MgCdTe2 [P3m1], (11-20) surface, 7.0 Å film
functional: PET-OMat-S (machine-learned potential)
surface energy: 0.24 J/m²

ordered ZnS0.6Se0.4 [R3m], (11-20) facet, d_slab = 5.9 Å
functional: PBE
surface energy: 0.36 J/m²

scheelite-type ReNaO4, (001) facet, d_slab = 5.8 Å
functional: optB88-vdW
remark: doubtful: it includes the strain energy of another functional's geometry
surface energy: 0.34 J/m²

ordered PbS0.8Se0.2 [Immm], (010) facet, d_slab = 11.9 Å
functional: revTPSS
remark: doubtful: it includes the strain energy of another functional's geometry
surface energy: 0.18 J/m²

hexagonal close-packed Lu, (0001) facet, d_slab = 10.9 Å
functional: PBE
surface energy: 1.14 J/m²

BaLi2GeS4 [I-42m], (100) surface, 10.0 Å film
functional: r2SCAN+D3(BJ)
remark: doubtful: it includes the strain energy of another functional's geometry
surface energy: 0.63 J/m²

B3Al2As5 [C2], (100) surface, 16.5 Å film
functional: r2SCAN
surface energy: 1.56 J/m²

AlGaO3 [R-3], (0001) facet, d_slab = 13.4 Å
functional: PBEsol
remark: doubtful: it includes the strain energy of another functional's geometry
surface energy: 1.39 J/m²

ordered Sn1.5Ge0.5C [P3m1], (11-20) facet, d_slab = 7.5 Å
functional: LDA
remark: doubtful: it includes the strain energy of another functional's geometry
surface energy: 1.02 J/m²

ordered In0.5Ga0.25Al0.25N [P3m1], (11-20) facet, d_slab = 8.4 Å
functional: SevenNet-0 (machine-learned potential)
surface energy: 1.13 J/m²

Ni4LuP2 [P42/mnm], (001) facet, d_slab = 3.5 Å
functional: PBE
remark: doubtful: it includes the strain energy of another functional's geometry
surface energy: 1.79 J/m²

WCoP [Pnma], (001) facet, d_slab = 10.1 Å
functional: PBE
surface energy: 2.40 J/m²

ordered AlP0.5Sb0.5 [R3m], (11-20) facet, d_slab = 18.5 Å
functional: r2SCAN+D3(BJ)
surface energy: 0.76 J/m²

ZrWN2 [P-6m2], (11-20) surface, 7.3 Å film
functional: PBE
remark: doubtful: it includes the strain energy of another functional's geometry
surface energy: 0.98 J/m²

Al4Co [I4/m], (001) facet, d_slab = 7.5 Å
functional: PBEsol
surface energy: 1.14 J/m²

Ru [Fm-3m], (110) surface, 13.2 Å film
functional: PET-OMAD-S (machine-learned potential)
surface energy: 3.17 J/m²

ordered PbS0.4Se0.6 [C2/m], (110) facet, d_slab = 8.2 Å
functional: LDA
remark: doubtful: it includes the strain energy of another functional's geometry
surface energy: 0.58 J/m²

Ga2RuLi [Fm-3m], (110) facet, d_slab = 10.7 Å
functional: LDA
remark: doubtful: it includes the strain energy of another functional's geometry
surface energy: 1.27 J/m²

YScInN3 [P3m1], (11-20) surface, 5.0 Å film
functional: PBE
surface energy: 2.11 J/m²

ordered Mg0.25Cd0.25Zn0.5O [Cm], (010) facet, d_slab = 5.0 Å
functional: PBE+D3(BJ)
remark: doubtful: it includes the strain energy of another functional's geometry
surface energy: 1.21 J/m²

InN [F-43m], (110) surface, 3.6 Å film
functional: PBE+D3(BJ)
remark: doubtful: it includes the strain energy of another functional's geometry
surface energy: 1.37 J/m²

tetragonal Pt2Si, (100) facet, d_slab = 4.0 Å
functional: PBE
surface energy: 1.47 J/m²

ordered W0.5Mo0.5Si2 [C2/m], (100) facet, d_slab = 11.7 Å
functional: MACE-MPA-0 (machine-learned potential)
surface energy: 2.24 J/m²

KF [Fm-3m], (001) facet, d_slab = 16.3 Å
functional: SevenNet-l3i5+D3(BJ) (machine-learned potential)
surface energy: 0.34 J/m²